We ran r2SCAN+rVV10 on the added Zr atom (originally bonded to 6 F) carrying 3 acnac (the surface has 3 F fewer; acnac = 4-iminopent-2-en-2-olate) on β-ZrF₄(100) + 1 ZrF₄ unit (1.54 nm² supercell) (remark: a state may be metastable) and found that its Bader charge of the Zr atom is 2.70 e, its total ligand charge from Bader analysis is -1.66 e, its Δz of the Zr atom (positive outward) is 1.03 Å, its shortest zirconium–surface bond length is 2.19 Å and its number of bonds still linking the Zr atom to the surface is 2.
When the reaction Zn-O + HCl → Zn-Cl + H-O of one molecule with one Zn-O bond in ZnSnO₃ with an amorphous structure (at one 2.01 Å bond picked for a low transition state, with the attacked Zn bonded to 4 O, and the leaving O to 2 Sn and 1 Zn at angles of 98° and 132° to the bond, before the molecule comes) is calculated with r2SCAN+rVV10 (remark: a learned potential made the glass), the net Bader charge of the zinc atom under attack is 1.34 e and the net atomic charge of the leaving O from Bader analysis is -1.28 e.
We ran r²SCAN on Pd substituted at the Ru position in non-crystalline Ru₅₀Ti₅₀ (avg. over sites) (remark: not checked against measurements; a learned potential made the glass; sites were chosen for an easy hop of the host's atom) and found that its E_bind to an adjacent Ru vacancy (> 0 for attraction) is 0.06 eV and its activation barrier for a jump into an adjacent vacant Ru site is 0.43 eV.
When an α-In₂Se₃-type monolayer of AlGaTe₃ (Te-Al-Te-Ga-Te from the bottom) (the polar form is the one with its fourfold metal below, in a form with sixfold metals and the middle anion off-centre, on the polar form's lattice) is calculated with LDA (remark: not checked against measurements; rough, as the gap is nearly or fully closed; the gap closes away from the polar form, so it's sensitive to the k-mesh; the polar form is unstable), the ΔE_tot w.r.t. the polar polymorph is -117.82 meV per 5-atom cell.
When the 36 Zn atoms in amorphous multicomponent oxide with In, Ga and Zn cations in a mole ratio of 5:1:6 (quenched sample no. 7, free of defects) is calculated with r²SCAN (remark: not checked against measurements; a learned potential made the glass), the standard deviation of per-atom Zn 1s binding-energy shifts in the initial-state approximation is 0.26 eV, the lowest Zn 1s binding energy relative to the mean over Zn atoms (initial state) is -0.68 eV and the highest Zn 1s binding energy shift from the atoms' average in the initial-state approximation is 0.60 eV.
We ran rev-vdW-DF2 on an ordered monolayer of the carboxylic acid C19H38O2 (R-COOH → RCOO* + H*, R = octadecyl, H* on a surface anion) on bare tetragonal SrTiO3(001), SrO-ended (remark: this kind of calculation missed its lab check) and found that its packing density with the lower energy per molecule (3.3 vs. 4.95) is 3.30 molecules/nm².
When an In dangling bond (backed by two P and one O) near the interface of Al2O3 on In-terminated InP(001) (0.5 Å into the InP from interface 1, the upper cation-terminated (001) face of InP against Al2O3, total charge +1, reaction: In-H → bare In + H in a nearby bond) is calculated with r2SCAN + harmonic transition-state theory (remark: one path at one site in one model; the bonds that change differ from those named; only H's modes are counted; no tunnelling; not checked against measurements), the reverse-rate isotope ratio, H over D, at T = 125 °C is 2.2 and the reverse-rate isotope ratio, H over D, at T = 400 °C is 1.7.
When an O atom (bonded to 2 In and 2 Zn; 2.38 Å from the defect) at an O vacancy holding two H (charge +2; as one H on metal and a hydroxyl; the missing O was bonded to 1 Ga and 3 Zn; nearest metals Ga at 1.6 Å, Zn at 2.1 Å, Zn at 2.1 Å, Zn at 2.6 Å and In at 3.4 Å) in amorphous multicomponent oxide with In, Ga and Zn cations in a mole ratio of 1:3:6 is calculated with r²SCAN (remark: such values missed their lab check; a learned potential made the glass), the ¹⁷O quadrupole coupling constant (C_Q) is 1.79 MHz and the electric-field-gradient (EFG) asymmetry η is 0.57.